Calculated properties

We ran r2SCAN meta-GGA on rutile-type RhO₂ (100) (O-terminated, with Rh beneath) and found that its O surface-atom displacement along the outward normal, referenced to the slab center is 0.02 Å. We ran r2SCAN+rVV10 with HSE06 band edges on Ga on Cu's site in chalcopyrite CuGaTe2 in I-42d (in the growth that favours it most) (remark: further charges may be stable) and found that its formation energy ΔEf with the Fermi level at the center of the bandgap is 1.61 eV. We ran HSE06 hybrid DFT on KNH₂ (111) in P2₁/m (H-terminated, with N beneath, from the bulk band edges) and found that its valence band maximum below the vacuum level is 3.86 eV. When GdZnGa (101̄2) in P6₃/mmc (ZnGa-terminated, with 2 Gd beneath) is calculated with r2SCAN meta-GGA, the isotropic part of the surface stress tensor (positive for tension) is 0.7 N/m. We ran r2SCAN+rVV10 on Pr₃AlN (100) in Pm3̄m (PrAl-terminated, with Pr₂N beneath) and found that its WF is 2.85 eV. When RhVO₄ (112) in Cmcm (terminated by 2 O, with O beneath, from the bulk band edges) is calculated with HSE06 hybrid DFT, the valence band maximum below the vacuum level is 7.46 eV. When AgCr₂Te₄ in Fd3̄m is calculated with r2SCAN+rVV10, the ΔEf is -0.36 eV/atom. When the point defect V_O in In₂MoO₄(TeO₃)₂ in P2₁/c (site 4e at 0.39 0.58 1.0) is calculated with HSE06 hybrid DFT (remark: further charges may be stable), the double donor level (+2/+1) above Ev is 2.08 eV and the double donor level (+2/+1) below Ec is 1.84 eV. We ran r2SCAN with HSE06 band edges on the point defect Mg_La in La₂NBr₂F in Ibam (in the growth that favours it most) and found that its formation energy at the VBM for charge state +1 is 1.63 eV, its formation energy at the VBM for charge state 0 is 2.56 eV and its formation energy at the VBM for charge state -1 is 3.54 eV. When the (001) surface of Nb4O5 in P42/nmc (ending in 2 Nb over 5 O) is calculated with r2SCAN meta-GGA, the WF is 3.99 eV. When P on S's site in Ba2TiS4 in Pnma (site 4c at 0.19 0.25 0.4, in the growth that favours it most) is calculated with r2SCAN+rVV10 with HSE06 band edges, the formation energy at the VBM for charge state +3 is -1.21 eV, the formation energy at the VBM for charge state +2 is -0.47 eV, the formation energy at the VBM for charge state +1 is 0.56 eV, the formation energy at the VBM for charge state 0 is 2.10 eV and the formation energy at the VBM for charge state -1 is 3.26 eV. When interstitial H in Li4InAsO6 in C2 (in the growth that favours it most) is calculated with r2SCAN with HSE06 band edges, the formation energy at the VBM for charge state +1 is -1.73 eV, the formation energy at the VBM for charge state 0 is 2.28 eV and the formation energy at the VBM for charge state -1 is 5.63 eV. When a substitutionally disordered alloy of Lu₀.₆₂₅Bi₀.₃₇₅VO₄ in I4₁/amd is calculated with HSE06 hybrid DFT, the calculated fundamental gap including spin–orbit effects is 4.05 eV. When S migration by the vacancy mechanism in TiO2 in P42/mnm (rutile, on O's site, paired with a vacancy of O, charge +2) is calculated with HSE06 hybrid DFT, the energy barrier for migration within the (0 0 1) plane is 1.61 eV and the highest solute-jump saddle-point energy Esp is 0.30 eV. When the (103) surface of BaCo2Ge2 in I4/mmm (ending in Co over Ge) is calculated with r2SCAN meta-GGA, the atom-projected moment m of the Co atoms closest to the surface is 1.67 Bohr magnetons. When the Ca_Hf–Sc_Hf complex in monoclinic HfO₂ in P2₁/c is calculated with HSE06 hybrid DFT (remark: the host may rearrange around Ca_Hf–Sc_Hf(0)), the net spin moment at charge 0 is 1 Bohr magnetons. We ran r2SCAN with HSE06 band edges on S on O's site in Cd2P6O17 in P21/c (site 4e at 0.45 0.64 0.58) (remark: By its imaginary polar vibration the perfect crystal would distort at 0 K, and these numbers are for the undistorted form) and found that its zero-phonon transition energy for electron capture by the q = +1 defect is 5.14 eV, its dFC (electron capture, initial charge state +1) is 1.73 eV, its mean phonon energy ħω for electron capture at q = +1 is 69 meV, its classical nonradiative multiphonon (NMP) barrier for electron capture in charge state +1 is 1.67 eV, its peak photon energy emitted if electron capture by the +1 charge state is radiative is 3.40 eV and its emission bandwidth at 300 K for electron capture by a center of charge +1 is 0.87 eV. When the point defect C_P in Be₂SnGeP₄ in I4̄ is calculated with r2SCAN with HSE06 band edges, the acceptor level (0/−1) above Ev is 0.04 eV and the acceptor level (0/−1) below Ec is 1.59 eV. When the (0001) surface of Sc8CN3 in R-3m (ending in 4 Sc over CN3) is calculated with r2SCAN meta-GGA, the Sc surface-atom displacement along the outward normal, referenced to the slab center is 0.01 Å. We ran r2SCAN with HSE06 band edges on the point defect V_Mg in CaMg₃SiN₄ in I4₁/a (site 16f at 0.02 0.09 0.06, in the growth that favours it most) (remark: further charges may be stable) and found that its formation energy at the VBM for charge state -2 is 6.39 eV. When the point defect V_Y in Y₃Au₃Sb₄ in I4̄3d is calculated with r2SCAN with HSE06 band edges (remark: further charges may be stable), the zero-phonon transition energy for electron capture by the q = -2 defect is 0.68 eV, the dFC (electron capture, initial charge state -2) is 0.05 eV, the peak photon energy emitted if electron capture by the -2 charge state is radiative is 0.63 eV and the emission bandwidth at 300 K for electron capture by a center of charge -2 is 0.12 eV. When the point defect V_Si× in monticellite (CaMgSiO₄) (Si-rich) is calculated with r2SCAN meta-GGA, the total magnetic moment change ΔM is 0.0 Bohr magnetons. When Fe₂Co₂Ge (011̄5) in R3̄m (Fe₂Co₂Ge-terminated, with Fe₂Co₂Ge beneath) is calculated with r2SCAN meta-GGA, the atom-projected moment m of the Co atoms closest to the surface is 1.75 Bohr magnetons and the atom-projected moment m of the Fe atoms closest to the surface is 2.99 Bohr magnetons. We ran HSE06 hybrid DFT on the point defect N_O in Sr₂GaNbO₆ in I4/m (site 4e at 0 0 0.25) and found that its triple donor level (+3/+2) above Ev is 0.66 eV, its triple donor level (+3/+2) below Ec is 4.30 eV, its transition level (+2/−1) above Ev is 1.64 eV and its transition level (+2/−1) below Ec is 3.32 eV. We ran r2SCAN meta-GGA on Fe₅B₃ (001) in I4/mcm (terminated by half a plane of B, with 2 Fe beneath) and found that its surface energy per unit area is 2.56 J/m². We ran HSE06 hybrid DFT on the point defect Fe_Al in mullite-type Bi₂Al₄O₉ (site 4e at 0 0 0.26) and found that its donor level (+1/0) above Ev is 0.60 eV, its donor level (+1/0) below Ec is 3.49 eV, its acceptor level (0/−1) above Ev is 3.33 eV and its acceptor level (0/−1) below Ec is 0.77 eV. When pseudobrookite Fe₂TiO₅ (100) (terminated by half a plane of Fe₂TiO₅, with Fe₂TiO₅ beneath) is calculated with r2SCAN+U, the Ti surface-atom displacement along the outward normal, referenced to the slab center is -0.13 Å and the Fe surface-atom displacement along the outward normal, referenced to the slab center is -0.05 Å. When AgSn₂TeS₃ (0001) in R3̄m (terminated by half a plane of Sn, with Te beneath, from the bulk band edges) is calculated with r2SCAN+rVV10, the CBM depth below vacuum is 4.76 eV. When CuCo₄GaS₈ (110) in F4̄3m (terminated by 2 S, with 2 Co beneath, from the bulk band edges) is calculated with HSE06 hybrid DFT, the CBM depth below vacuum is 4.91 eV. We ran HSE06 hybrid DFT on the point defect V_Te in MoTeO₆ in R3̄ (remark: further charges may be stable) and found that its transition level (+2/0) above Ev is 0.40 eV, its transition level (+2/0) below Ec is 2.47 eV, its transition level (0/−2) above Ev is 1.22 eV, its transition level (0/−2) below Ec is 1.65 eV, its transition level (−2/−6) above Ev is 1.94 eV and its transition level (−2/−6) below Ec is 0.94 eV. We ran r2SCAN+rVV10 on U₂HfS₆ in C2/m and found that its exfoliation energy (E_exf) is 15.9 meV/Å², its exfoliation energy per atom is 70 meV/atom, its monolayer DOS at EF is 0.43 per eV per atom and its monolayer WF is 5.38 eV. When hexagonal HgO (202̄1) (O-terminated, with half a plane of Hg and Hg beneath, from the bulk band edges) is calculated with r2SCAN+rVV10, the valence band maximum below the vacuum level is 6.39 eV.